{"formula": "Bi4SeS2", "sg": "No. 166", "case": "gap: HSE06, wavelength: 193, period: 100, width: 30, height: 150", "xc": "r2SCAN, with independent particles", "index of refraction of the film at 193 nm": 0.78, "film extinction coefficient at 193 nm": 1.52}
{"formula": "orthorhombic BiCrO3", "case": "gap: HSE06, wavelength: 193, period: 100, width: 30, height: 225", "xc": "r2SCAN+U with the gap of HSE06, with independent particles", "index of refraction of the film at 193 nm": 2.96, "film extinction coefficient at 193 nm": 1.81}
{"formula": "Na2Er2B2SeO10", "sg": "No. 14", "case": "gap: G0W0, wavelength: 193, period: 100, width: 30, height: 150", "xc": "r2SCAN with the gap of G0W0 from r2SCAN, with independent particles", "index of refraction of the film at 193 nm": 2.03, "film extinction coefficient at 193 nm": 0.28}
{"formula": "Fe9Co2", "sg": "No. 12", "case": "gap: HSE06, wavelength: 193, period: 100, width: 30, height: 150", "xc": "r2SCAN, with independent particles", "index of refraction of the film at 193 nm": 0.84, "film extinction coefficient at 193 nm": 1.62}
{"formula": "ullmannite-type PdSbS", "sg": "P213", "case": "gap: HSE06, wavelength: 193, period: 100, width: 30, height: 150", "xc": "PBEsol, with independent particles", "index of refraction of the film at 193 nm": 1.75, "film extinction coefficient at 193 nm": 1.70}
{"formula": "Cu3ZnV4O14", "sg": "No. 1", "case": "gap: HSE06, wavelength: 193, period: 100, width: 30, height: 210", "xc": "r2SCAN+U with the gap of HSE06, with independent particles", "index of refraction of the film at 193 nm": 2.28, "film extinction coefficient at 193 nm": 1.07}
{"formula": "La3Pt8Ga3", "sg": "No. 12", "case": "gap: HSE06, wavelength: 193, period: 100, width: 30, height: 150", "xc": "r2SCAN, with independent particles", "index of refraction of the film at 193 nm": 1.56, "film extinction coefficient at 193 nm": 1.82}
{"formula": "Co24Pt5", "sg": "No. 87", "case": "gap: HSE06, wavelength: 193, period: 100, width: 30, height: 150", "xc": "r2SCAN, with independent particles", "index of refraction of the film at 193 nm": 1.27, "film extinction coefficient at 193 nm": 1.75}
{"formula": "pilsenite (Bi4Te3)", "case": "gap: HSE06, wavelength: 193, period: 100, width: 30, height: 150", "xc": "r2SCAN, with independent particles", "index of refraction of the film at 193 nm": 1.39, "film extinction coefficient at 193 nm": 1.25}
{"formula": "GeSiS3", "sg": "No. 14", "case": "gap: HSE06, wavelength: 193, period: 100, width: 30, height: 270", "xc": "r2SCAN with the gap of HSE06, with independent particles", "index of refraction of the film at 193 nm": 2.55, "film extinction coefficient at 193 nm": 1.72}
{"formula": "La3ZrO", "sg": "Pm-3m", "case": "gap: HSE06, wavelength: 193, period: 100, width: 30, height: 150", "xc": "PBEsol, with independent particles", "index of refraction of the film at 193 nm": 0.99, "film extinction coefficient at 193 nm": 1.29}
{"formula": "Mg3V2O8", "sg": "No. 64", "case": "gap: G0W0, wavelength: 193, period: 100, width: 30, height: 150", "xc": "r2SCAN with the gap of G0W0 from r2SCAN, with independent particles", "index of refraction of the film at 193 nm": 2.77, "film extinction coefficient at 193 nm": 0.79}
{"formula": "Ga4Te", "sg": "No. 87", "case": "gap: HSE06, wavelength: 193, period: 100, width: 30, height: 300", "xc": "r2SCAN+rVV10, with independent particles", "index of refraction of the film at 193 nm": 0.37, "film extinction coefficient at 193 nm": 2.20}
{"formula": "Ba3MgRe2O9", "sg": "No. 164", "case": "gap: own, wavelength: 193, period: 100, width: 30, height: 150", "xc": "r2SCAN with the gap of VASP's r2SCAN, with independent particles", "index of refraction of the film at 193 nm": 2.33, "film extinction coefficient at 193 nm": 0.26}
{"formula": "NaCl-type InTe", "case": "gap: HSE06, wavelength: 193, period: 100, width: 30, height: 150", "xc": "PBEsol, with independent particles", "index of refraction of the film at 193 nm": 1.22, "film extinction coefficient at 193 nm": 2.17}
{"formula": "MgMo2O4", "sg": "No. 227", "case": "gap: own, wavelength: 193, period: 100, width: 30, height: 150", "xc": "r2SCAN+U, with independent particles", "index of refraction of the film at 193 nm": 2.72, "film extinction coefficient at 193 nm": 0.49}
{"formula": "MnIn6Bi2", "sg": "No. 38", "case": "gap: HSE06, wavelength: 193, period: 100, width: 30, height: 150", "xc": "r2SCAN, with independent particles", "index of refraction of the film at 193 nm": 0.43, "film extinction coefficient at 193 nm": 1.93}
{"formula": "zinc-blende SiC", "case": "gap: HSE06, wavelength: 193, period: 100, width: 30, height: 300", "xc": "r2SCAN with the gap of HSE06, with independent particles", "index of refraction of the film at 193 nm": 3.73, "film extinction coefficient at 193 nm": 0.51}
{"formula": "SrThN2", "sg": "No. 166", "case": "gap: G0W0, wavelength: 193, period: 100, width: 30, height: 150", "xc": "r2SCAN with the gap of G0W0 from r2SCAN, with independent particles", "index of refraction of the film at 193 nm": 2.39, "film extinction coefficient at 193 nm": 1.32}
{"formula": "rock-salt HfC", "sg": "Fm-3m", "case": "gap: HSE06, wavelength: 193, period: 100, width: 30, height: 150", "xc": "PBEsol, with independent particles", "index of refraction of the film at 193 nm": 2.13, "film extinction coefficient at 193 nm": 1.76}
{"formula": "ScTi3N4", "sg": "No. 166", "case": "gap: HSE06, wavelength: 193, period: 100, width: 30, height: 150", "xc": "PBEsol, with independent particles", "index of refraction of the film at 193 nm": 2.25, "film extinction coefficient at 193 nm": 2.06}
{"formula": "MgCuAs", "sg": "No. 129", "case": "gap: own, wavelength: 193, period: 100, width: 30, height: 150", "xc": "r2SCAN, with independent particles", "index of refraction of the film at 193 nm": 1.42, "film extinction coefficient at 193 nm": 2.55}
{"formula": "diamond-cubic Ge", "case": "gap: own, wavelength: 193, period: 100, width: 30, height: 150", "xc": "r2SCAN with the gap of VASP's r2SCAN+rVV10, with independent particles", "index of refraction of the film at 193 nm": 0.92, "film extinction coefficient at 193 nm": 2.68}